DFT results

With scalar-relativistic r2SCAN, we obtain for an isolated pair of neutral H and Y atoms (lowest electronic state found) a highest occupied orbital energy (0.25 Å apart) of -3.14 eV, a highest occupied orbital energy (0.3 Å apart) of -3.10 eV, a highest occupied orbital energy (0.35 Å apart) of -3.76 eV, a highest occupied orbital energy (0.4 Å apart) of -3.69 eV, a highest occupied orbital energy (0.45 Å apart) of -3.51 eV and a highest occupied orbital energy (0.5 Å apart) of -3.29 eV. Calculations on the etch step F2(g) → F (on a further H) + F (on a further N), with the surface's N-H parted, which frees HF (the first reaction of F2 near the Si-N back bond of (*N)SiF3; once the site has reacted with 2 HF) on a-Si3N4 (4.3 F nm⁻², 4.3 NH nm⁻²) (at a site with one Si that starts bonded to F at 1.57, F at 1.58, F at 1.58 and N at 1.67 Å, 1.16 nm² cell) with r2SCAN+rVV10 (remark: its edge-sharing tetrahedra may be unusually reactive; one patch of a glass that a learned potential made; one site of one small amorphous model; the surface is metastable, as it has a lower form) yield a computed gap of the thin slab with its surface states (with the products adsorbed) of 3.15 eV. With rev-vdW-DF2, we obtain for an ordered monolayer of C6H6O (R-OH → RO* + H*, R = phenyl, H* on a surface anion) on bare α-Al2O3(0001) (remark: not checked against measurements; a small difference, which magnifies errors) a reaction energy per added molecule (on going from 2.56 to 3.41 per nm², negative if favourable) of -2.2 eV and a reaction energy per added molecule (on going from 3.41 to 5.11 per nm², negative if favourable) of -1.4 eV. Calculations on Ge2 Pt3 [Cmcm, orthorhombic] (geometry optimized at the r²SCAN level, axis convention a < c < b) with DFT-PBEsol yield a ballistic conductance per area (across the (001) plane) of 0.515 ×10¹⁵ S/m², a ballistic conductance per area (across the (100) plane) of 0.739 ×10¹⁵ S/m², a ballistic conductance per area (across the (010) plane) of 0.484 ×10¹⁵ S/m², a ballistic conductance per area (across the (110) plane) of 0.719 ×10¹⁵ S/m², a ballistic conductance per area (across the (101) plane) of 0.693 ×10¹⁵ S/m² and a ballistic conductance per area (across the (011) plane) of 0.503 ×10¹⁵ S/m². Calculations on one Pd atom on suspended single-layer 1H-MoS2 containing one Mo vacancy with RPBE on r2SCAN+rVV10 geometries (remark: not checked against measurements; leaving the opening costs more) yield a barrier to pass through the sheet from its deepest site of 0.34 eV. Calculations on the 3C polytype of SiC (F-43m) with bismuth substituting for 3.12% of the carbon at a dopant density of 1.5×10²¹ cm⁻³ (periodic neutral impurities, r2SCAN lattice of the undoped host, spin-orbit coupling neglected) with HSE06 on r2SCAN geometries (remark: not checked against measurements; the valence band edge is ill-defined) yield a mean energy of the Bi p level in the valence band (above the valence band edge) of -0.13 eV, a bottom of the Bi p level in the valence band (above the valence band edge) of -0.13 eV, a top of the Bi p level in the valence band (above the valence band edge) of -0.13 eV, a filling of the Bi p level in the valence band of 100 % and a share on Bi of the Bi p level in the valence band of 34 %. With r2SCAN with half a core hole, we obtain for an O atom (of a hydroxyl; neighbours Ga at 1.88 Å (which has 4 O), Zn at 1.97 Å (4 O), Zn at 2.39 Å (5 O); H at 0.981 Å; 0.98 Å from the defect) at interstitial H (charge +1; as a hydroxyl; nearest metals Ga at 2.3 Å, Zn at 2.4 Å, Zn at 2.7 Å, Zn at 2.7 Å and Ga at 3.2 Å) in amorphous InGaZnO_x (In/Ga/Zn molar ratio 1/3/2) (1 eV line broadening, absolute energy scale set by the measured peak of ZnO) (remark: such values missed their lab check; a learned potential made the glass) an onset of the O K-edge absorption (where the cross-section reaches 0.25 Mb) of 534.55 eV, a centroid of the O K-edge absorption (over 528 to 548 eV) of 540.36 eV, a peak energy of the O K-edge absorption (1st of 2 peaks) of 539.1 eV and a peak energy of the O K-edge absorption (2nd of 2 peaks) of 543.5 eV. Calculations on Bi cluster with 6 atoms on H-covered Si(111), at one H per top Si atom (best structure from the search, no reaction with the substrate) with r2SCAN+rVV10 (remark: this method missed its lab check; rests on an intact structure that is metastable against reacting with the surface; the program warned about an electronic state) yield an energy to detach one atom as an isolated adatom of 2.31 eV.